Computed values

orthorhombic Zr2PdPt [Amm2] was studied in r²SCAN, where its bandwidth of hyperbolic dispersion equals 0.00 eV and its average interband dielectric loss factor ε″ over the 800–2500 nm band equals 43.
orthorhombic HfPd [Cmcm] was studied in r²SCAN, where its bandwidth of hyperbolic dispersion equals 0.00 eV and its average interband dielectric loss factor ε″ over the 800–2500 nm band equals 43.
Within r²SCAN, rhombohedral La3Pd7Ag2 [R-3m] is found to have a bandwidth of hyperbolic dispersion of 0.00 eV and an average interband dielectric loss factor ε″ over the 800–2500 nm band of 39.
Within r²SCAN, Ca3Ag6In5 [Immm] is found to have a bandwidth of hyperbolic dispersion of 0.00 eV and an average interband dielectric loss factor ε″ over the 800–2500 nm band of 45.